Computed values

compound & space group & case & theory & result \\
\hline
Pb$_{2}$PtSeS$_{2}$ & C2/c, no. 15 & - & DFT-r2SCAN & density of states N(E) averaged over approximately E$_{F}$ ± 0.4 eV 0.307 states/eV per atom \\
Sn$_{5}$GeSiC$_{3}$ & Cm, no. 8 & - & DFT-PBEsol & density of states N(E) averaged over approximately E$_{F}$ ± 0.4 eV 0.126 states/eV per atom; highest phonon frequency at q = 0 for the cell used in the calculation 581.4 cm-1; Sn$_{5}$GeSi$_{4}$–Sn$_{5}$GeC$_{4}$ mixing energy (Imm2 endmembers as reference) 76.96 meV per atom \\
SrMnSnSb & Cmcm & - & vdW-DF-cx & density of states N(E) averaged over approximately E$_{F}$ ± 0.4 eV 0.634 states/eV per atom; spin polarization near E$_{F}$ -27.48 %; maximum site-projected spin moment 3.752 Bohr magnetons \\
WVSi$_{4}$ & P4/nmm, no. 129 & - & DFT-PBEsol & density of states N(E) averaged over approximately E$_{F}$ ± 0.4 eV 0.302 states/eV per atom; Hill-averaged shear modulus G$_{H}$ 171.7 GPa; VRH-averaged elastic modulus E 403.9 GPa; second-order elastic constant C$_{11}$ 340.5 GPa; second-order elastic constant C$_{12}$ 160.7 GPa; second-order elastic constant C$_{13}$ 96.34 GPa \\
La$_{2}$W$_{4}$SiGe$_{3}$C$_{2}$ & I4mm, no. 107 & +0.8% uniaxial strain along [110] & DFT-HSE06 & density of states N(E) averaged over approximately E$_{F}$ ± 0.4 eV 0.297 states/eV per atom; E$_{strain}$ 1.338 meV per atom; axial stress under uniaxial loading (tensile positive) 3.147 GPa \\
CdSi & Cmcm, no. 63 & - & BLYP & density of states N(E) averaged over approximately E$_{F}$ ± 0.4 eV 0.340 states/eV per atom \\
Si$_{6}$C$_{4}$SnGe & Cm, no. 8 & - & rSCAN & density of states N(E) averaged over approximately E$_{F}$ ± 0.4 eV 0.101 states/eV per atom \\
PtTe & Cmcm, no. 63 & - & DFT-HSE06 & density of states N(E) averaged over approximately E$_{F}$ ± 0.4 eV 0.444 states/eV per atom \\
Ti$_{3}$Ta$_{2}$NbCu$_{3}$Ru$_{3}$ & Cmm2, no. 35 & - & vdW-DF3-opt1 & density of states N(E) averaged over approximately E$_{F}$ ± 0.4 eV 0.702 states/eV per atom \\
Hf$_{4}$Sn$_{2}$Bi$_{5}$Sb & Fmm2, no. 42 & - & HSE03 & density of states N(E) averaged over approximately E$_{F}$ ± 0.4 eV 0.355 states/eV per atom; Hf$_{2}$SnSb$_{3}$–Hf$_{2}$SnBi$_{3}$ mixing energy (P$\bar{4}$m2 endmembers as reference) 11.81 meV per atom \\
BaSrLa$_{2}$Zn$_{4}$Si$_{4}$ & C2/m, no. 12 & - & DFT-PBEsol & density of states N(E) averaged over approximately E$_{F}$ ± 0.4 eV 0.461 states/eV per atom; Hill-averaged shear modulus G$_{H}$ 45.93 GPa; VRH-averaged elastic modulus E 111.7 GPa; highest phonon frequency at q = 0 for the cell used in the calculation 317.1 cm-1; BaLaZn$_{2}$Si$_{2}$–SrLaZn$_{2}$Si$_{2}$ mixing energy (P$\bar{3}$m1 endmembers as reference) 4.339 meV per atom; Poisson's ratio (Hill) 0.216 \\
Fe$_{2}$Pd$_{4}$CuPt & Cmmm, no. 65 & - & DFT-HSE06 & density of states N(E) averaged over approximately E$_{F}$ ± 0.4 eV 0.354 states/eV per atom; spin polarization near E$_{F}$ -30.05 %; highest phonon frequency at q = 0 for the cell used in the calculation 236.6 cm-1; maximum site-projected spin moment 3.811 Bohr magnetons; FePd$_{2}$Cu–FePd$_{2}$Pt mixing energy (I4/mmm endmembers as reference) 1.690 meV per atom \\
W4Si3Ge5 & Imm2 & at 15 GPa & DFT-r2SCAN & density of states N(E) averaged over approximately E$_{F}$ ± 0.4 eV 0.147 states/eV per atom \\
Y6P3TeS2 & C2/m & +2.25% shear strain between [100] and [010] & optB86b-vdW & density of states N(E) averaged over approximately E$_{F}$ ± 0.4 eV 0.345 states/eV per atom \\
fluorite-type LuH$_{2}$ & - & - & r2SCAN+D3(BJ)-ATM & density of states N(E) averaged over approximately E$_{F}$ ± 0.4 eV 0.179 states/eV per atom; intraband plasma frequency ω$_{p}$ (isotropic average) 5.293 eV; direction-averaged ρλ 13.83 10⁻¹⁶ Ω m² \\
Ag$_{4}$AuSn & C2, no. 5 & - & DFT-PBEsol & density of states N(E) averaged over approximately E$_{F}$ ± 0.4 eV 0.261 states/eV per atom \\
Y$_{5}$AlSb$_{6}$ & R3, no. 146 & - & LAK & density of states N(E) averaged over approximately E$_{F}$ ± 0.4 eV 0.155 states/eV per atom \\
TiCrRu4Ir2 & Cmmm & - & DFT-PBEsol & density of states N(E) averaged over approximately E$_{F}$ ± 0.4 eV 0.971 states/eV per atom; Hill-averaged shear modulus G$_{H}$ 165.4 GPa; VRH-averaged elastic modulus E 421.4 GPa; highest phonon frequency at q = 0 for the cell used in the calculation 252.3 cm-1; TiCrIr$_{6}$–TiCrRu$_{6}$ mixing energy (P4/mmm endmembers as reference) -32.81 meV per atom; Poisson's ratio (Hill) 0.274 \\
W$_{3}$VSi$_{2}$C$_{6}$ & P3m1, no. 156 & at 5 GPa & DFT-PBEsol & density of states N(E) averaged over approximately E$_{F}$ ± 0.4 eV 0.484 states/eV per atom \\
Sn2PbGeSe8 & P2/m & +3% shear strain between [100] and [010] & HSE03 & density of states N(E) averaged over approximately E$_{F}$ ± 0.4 eV 0.432 states/eV per atom \\
TaNb5N6 & P-6m2 & - & BLYP & density of states N(E) averaged over approximately E$_{F}$ ± 0.4 eV 0.219 states/eV per atom \\
TaV & P4/mmm, no. 123 & 3 + 3 superlattice & LDA+SOC & density of states N(E) averaged over approximately E$_{F}$ ± 0.4 eV 1.466 states/eV per atom \\
Ta2WPtSe8 & P3m1 & - & v2-sregTM & density of states N(E) averaged over approximately E$_{F}$ ± 0.4 eV 0.522 states/eV per atom \\
Ti4S3Se3Te2 & P3m1 & - & HISS & density of states N(E) averaged over approximately E$_{F}$ ± 0.4 eV 0.290 states/eV per atom \\
MnGaGe & Fmmm, no. 69 & - & vdW-DF-cx & density of states N(E) averaged over approximately E$_{F}$ ± 0.4 eV 0.595 states/eV per atom; spin polarization near E$_{F}$ -3.13 % \\
IrRh & R$\bar{3}$m, no. 166 & - & DFT-PBEsol & density of states N(E) averaged over approximately E$_{F}$ ± 0.4 eV 1.151 states/eV per atom \\
HfFe$_{5}$ & P2/m, no. 10 & - & DFT-HSE06 & density of states N(E) averaged over approximately E$_{F}$ ± 0.4 eV 0.422 states/eV per atom; spin polarization near E$_{F}$ -23.84 %; maximum site-projected spin moment 3.196 Bohr magnetons \\
BaSrMg$_{2}$Si$_{2}$ & P4mm, no. 99 & - & SCAN & density of states N(E) averaged over approximately E$_{F}$ ± 0.4 eV 0.100 states/eV per atom \\
ScVO$_{3}$ & R3c, no. 161 & - & BLYP & density of states N(E) averaged over approximately E$_{F}$ ± 0.4 eV 0.489 states/eV per atom; spin polarization near E$_{F}$ 99.55 %; maximum site-projected spin moment 1.751 Bohr magnetons \\
Ca$_{3}$MgCu$_{2}$ & P4/mmm, no. 123 & - & BEEF-vdW & density of states N(E) averaged over approximately E$_{F}$ ± 0.4 eV 0.751 states/eV per atom \\
MnP-type IrSi & Pnma & - & DFT-r2SCAN & density of states N(E) averaged over approximately E$_{F}$ ± 0.4 eV 0.381 states/eV per atom \\
Zr$_{2}$TiOs$_{3}$ & P$\bar{3}$m1, no. 164 & - & DFT-PBEsol & density of states N(E) averaged over approximately E$_{F}$ ± 0.4 eV 0.246 states/eV per atom; TiOs–ZrOs mixing energy (Pm$\bar{3}$m endmembers as reference) 51.46 meV per atom; Hill-averaged shear modulus G$_{H}$ 111.8 GPa; VRH-averaged elastic modulus E 289.6 GPa; highest phonon frequency at q = 0 for the cell used in the calculation 254.9 cm-1; Poisson's ratio (Hill) 0.296 \\